First-principles data

1. 4H-SiC [P63mc], C on Si's site next to a vacancy of Si, on the hexagonal site of Si and the hexagonal site of Si, net spin 1 μB at charge +1 and 0 μB at charge 0: HSE (remark: the same atoms are lower as another defect; may be a broken-symmetry spin state; the spin is unsure; the carrier changes its orbital on the way; such barriers missed their lab check, and real ones can be far lower) classical hole capture barrier at charge 0 from the configuration coordinate diagram 0.00 eV
2. hexagonal gallium nitride, Ga vacancy neighboring interstitial F (V(Ga)–F(i)), total magnetization (μB): 1 for q = +1, 2 for q = 0: HSE (remark: the spin is unsure; may be a broken-symmetry spin state; the same atoms are lower as another defect; such barriers missed their lab check, and real ones can be far lower) classical hole capture barrier at charge 0 from the configuration coordinate diagram 0.09 eV, Marcus barrier for valence-band hole capture by the 0 charge state 0.13 eV
3. β-gallium oxide [#12], S dopant on an O site neighboring interstitial H (S(O)–H(i)), at the O site with 3 Ga neighbors (average distance 1.91 Å), spin moment 1 μB in the +2 charge state and 0 μB in the +1 charge state: HISS (remark: one charge is never the lowest (negative U); the pair isn't bound at some charges; such barriers missed their lab check, and real ones can be far lower) classical electron capture barrier at charge +2 from the configuration coordinate diagram 1.86 eV, Marcus electron-capture barrier, q = +2 1.95 eV
4. monoclinic hafnium oxide [#14], Ti dopant on a Hf site neighboring the O vacancy (Ti(Hf)–V(O)), 3-coordinate O site, mean O–Hf bond length 2.08 Å, spin-only moments 2 μB (charge 0) and 1 μB (charge -1), charge -1 in a higher-lying local minimum: HISS (remark: such barriers missed their lab check, and real ones can be far lower) classical electron capture barrier at charge 0 from the configuration coordinate diagram 0.08 eV, Marcus electron-capture barrier, q = 0 0.03 eV
5. anatase titanium dioxide [#141], Co dopant on a Ti site (Co(Ti)), net magnetization 3 μB (q = +2), 2 μB (q = +1), metastable geometry for q = +2: DD-r2SCAN (remark: the same atoms are lower as another defect; the host also self-traps holes; from an extrapolated curve; such barriers missed their lab check, and real ones can be far lower) classical hole capture barrier at charge +1 from the configuration coordinate diagram 0.01 eV, Marcus barrier for valence-band hole capture by the +1 charge state 0.01 eV
6. IGZO [#10], Li dopant on a Zn site neighboring interstitial F (Li(Zn)–F(i)), ordered cations, spin moment of 4 μB in the +2 charge state and 3 μB in the +1 charge state: HSE (remark: the same atoms are lower as another defect; the carrier changes its orbital on the way; such barriers missed their lab check, and real ones can be far lower) classical hole capture barrier at charge +1 from the configuration coordinate diagram 0.21 eV
7. α-quartz silica [#154], Hf dopant on a Si site neighboring interstitial F (Hf(Si)–F(i)), net magnetization 0 μB (q = +1), 1 μB (q = 0), metastable geometry for q = 0: r²SCAN (remark: it has rearranged away from the named sites; the same atoms are lower as another defect; one vibration describes it poorly; one charge would lose its carrier to a band; from an extrapolated curve; such barriers missed their lab check, and real ones can be far lower) classical electron capture barrier at charge +1 from the configuration coordinate diagram 0.04 eV, classical hole capture barrier at charge 0 from the configuration coordinate diagram 1.53 eV
8. β-silicon nitride, C dopant on a Si site (C(Si)), total magnetization (μB): 0 for q = 0, 1 for q = -1: r²SCAN (remark: one charge is never the lowest (negative U); from an extrapolated curve; such barriers missed their lab check, and real ones can be far lower) classical electron capture barrier at charge 0 from the configuration coordinate diagram 0.07 eV, Marcus electron-capture barrier, q = 0 0.01 eV, Marcus barrier for valence-band hole capture by the -1 charge state 0.49 eV
9. silicon-I, Al on a lattice site neighboring interstitial O (Al(Si)–O(i)), total magnetization (μB): 0 for q = +1, 1 for q = 0: r²SCAN (remark: one charge is never the lowest (negative U); one charge would lose its carrier to a band; one vibration describes it poorly; such barriers missed their lab check, and real ones can be far lower) classical hole capture barrier at charge 0 from the configuration coordinate diagram 0.49 eV
10. monoclinic ZrO2 [P21/c], F on O's site, on the O site with 3 Zr neighbours at a mean 2.09 Å, net spin 0 μB at charge +1 and 1 μB at charge 0: HSE (remark: from an extrapolated curve; such barriers missed their lab check, and real ones can be far lower) classical electron capture barrier at charge +1 from the configuration coordinate diagram 0.07 eV, Marcus electron-capture barrier, q = +1 0.10 eV
11. wurtzite zinc oxide, Ag dopant on a Zn site neighboring the O vacancy (Ag(Zn)–V(O)), total magnetization (μB): 1 for q = 0, 0 for q = -1: HISS (remark: one charge is never the lowest (negative U); such barriers missed their lab check, and real ones can be far lower) classical electron capture barrier at charge 0 from the configuration coordinate diagram 0.02 eV, Marcus electron-capture barrier, q = 0 0.02 eV, classical hole capture barrier at charge -1 from the configuration coordinate diagram 0.63 eV, Marcus barrier for valence-band hole capture by the -1 charge state 0.43 eV
12. HfZrO4 [Pc], Rh on Hf's site, net spin 0 μB at charge -3 and 1 μB at charge -4, in a metastable form at charge -3: r²SCAN (remark: it has rearranged away from the named sites; one charge is never the lowest (negative U); the host also self-traps holes; such barriers missed their lab check, and real ones can be far lower) classical hole capture barrier at charge -4 from the configuration coordinate diagram 2.45 eV
13. cubic indium oxide, Te dopant on an O site (Te(O)), total magnetization (μB): 1 for q = +1, 0 for q = 0: HSE (remark: one charge is never the lowest (negative U); such barriers missed their lab check, and real ones can be far lower) classical electron capture barrier at charge +1 from the configuration coordinate diagram 0.06 eV, Marcus electron-capture barrier, q = +1 0.05 eV
14. rutile GeO2 [P42/mnm], Y on Ge's site, net spin 2 μB at charge +1 and 1 μB at charge 0: DD-r2SCAN (remark: from an extrapolated curve; such barriers missed their lab check, and real ones can be far lower) classical electron capture barrier at charge +1 from the configuration coordinate diagram 1.20 eV, Marcus electron-capture barrier, q = +1 1.45 eV, classical hole capture barrier at charge 0 from the configuration coordinate diagram 0.05 eV, Marcus barrier for valence-band hole capture by the 0 charge state 0.06 eV
15. zincblende gallium arsenide [#216], Bi dopant on a Ga site (Bi(Ga)), total magnetization (μB): 1 for q = +1, 0 for q = 0: DD-r2SCAN (remark: such barriers missed their lab check, and real ones can be far lower) classical electron capture barrier at charge +1 from the configuration coordinate diagram 0.55 eV, Marcus electron-capture barrier, q = +1 0.57 eV, classical hole capture barrier at charge 0 from the configuration coordinate diagram 1.28 eV, Marcus barrier for valence-band hole capture by the 0 charge state 1.04 eV
16. zincblende zinc sulfide [#216], Pb dopant on a Zn site (Pb(Zn)), total magnetization (μB): 0 for q = +2, 1 for q = +1: DD-r2SCAN (remark: from an extrapolated curve; such barriers missed their lab check, and real ones can be far lower) classical electron capture barrier at charge +2 from the configuration coordinate diagram 2.36 eV
17. zincblende cadmium telluride, Te vacancy (V(Te)), total magnetization (μB): 1 for q = +1, 0 for q = 0: DD-r2SCAN (remark: one charge is never the lowest (negative U); one vibration describes it poorly; from an extrapolated curve; such barriers missed their lab check, and real ones can be far lower) classical hole capture barrier at charge 0 from the configuration coordinate diagram 0.01 eV
18. α-alumina, C dopant on an O site neighboring interstitial H (C(O)–H(i)), total magnetization (μB): 1 for q = -2, 0 for q = -3: DD-r2SCAN (remark: one charge is never the lowest (negative U); the pair isn't bound at some charges; the carrier changes its orbital on the way; such barriers missed their lab check, and real ones can be far lower) classical electron capture barrier at charge -2 from the configuration coordinate diagram 0.12 eV, Marcus electron-capture barrier, q = -2 0.13 eV, Marcus barrier for valence-band hole capture by the -3 charge state 1.65 eV
19. 2H-aluminum nitride, Tc dopant on an Al site (Tc(Al)), net magnetization 4 μB (q = 0), 5 μB (q = -1), metastable geometry for q = 0: r²SCAN (remark: from an extrapolated curve; such barriers missed their lab check, and real ones can be far lower) classical hole capture barrier at charge -1 from the configuration coordinate diagram 1.71 eV
20. hexagonal La2O3 [P-3m1], Cr on La's site, net spin 3 μB at charge 0 and 4 μB at charge -1: DD-r2SCAN (remark: one vibration describes it poorly; from an extrapolated curve; such barriers missed their lab check, and real ones can be far lower) classical electron capture barrier at charge 0 from the configuration coordinate diagram 0.17 eV